First-principles data

At the GW (G0W0@PBE) level, GeSiN2O (P21) (+2.25% (100) biaxial strain, out-of-plane dimension fixed) shows a calculated band gap Eg of 5.23 eV. According to PBEsol, manganese silicide (MnSi) (P63/mmc) (from an initial WZ structure) has a calculated band gap Eg of 0.00 eV. In experiments on MnSi (P213), the band gap is 0 eV (a metal, no gap).